Computed values

Crystal  Symmetry  System  Theory  Remark  Result  measured
VZrTiN3  #107  -  PET-OMAD-S (machine-learned potential)  -  min. optical phonon freq. at Γ (imag. as negative) 157.1 cm⁻¹  -
tetragonal PtS  -  -2% biaxial strain in the (001) plane  GGA-PBEsol  -  a 3.400 Å; lattice parameter c 6.175 Å; ρ 10.57 g/cc; mean distance to the closest neighbouring atom 2.296 Å; shortest Pt nearest-neighbour distance 2.296 Å; d_max from Pt to its first coordination shell 2.296 Å  unstrained PtS (cooperite, P42/mmc): a = 3.47, c = 6.1 Å, density = 10.254 g/cm³ (298 K, X-ray diffraction)
TiF2  #225  -  PW91  -  net spin moment 0.7 μB per atom  -
rock salt PbSe  -  +3.6% uniaxial strain along [001]  GGA-PBEsol  without LO-TO splitting  maximum zone-center phonon frequency (no LO-TO splitting) 53 cm⁻¹  unstrained PbSe (Fm-3m): zone-centre TO phonon = 44 cm⁻¹ (300 K)
TiSiC2  #160  -  r²SCAN0  -  computed smallest direct gap 3.111 eV  -
AuIn2  #225  +1% uniaxial strain along [001]  GGA-PBEsol  -  density of electronic states g(E) within roughly 0.2 eV on either side of the Fermi level 0.343 states/eV per atom; avg. Fermi velocity vF 11.53 10⁵ m/s; direction-averaged ωp 7.371 eV; basal-plane Drude plasma energy ħω_p 7.329 eV; Drude plasma energy ħω_p along the c axis 7.455 eV; (ρλ)_avg over directions 11.21 10⁻¹⁶ Ω m²  -
NiCuAl  #107  -  r²SCAN  -  density of electronic states g(E) within roughly 0.2 eV on either side of the Fermi level 0.436 states/eV per atom; avg. Fermi velocity vF 6.671 10⁵ m/s; direction-averaged ωp 6.956 eV; basal-plane Drude plasma energy ħω_p 6.949 eV; Drude plasma energy ħω_p along the c axis 6.969 eV; (ρλ)_avg over directions 7.408 10⁻¹⁶ Ω m²  -
KO3Br  #160  +3.6% biaxial strain in the (0001) plane  WC  -  effective mass of electrons 0.72 m_0  -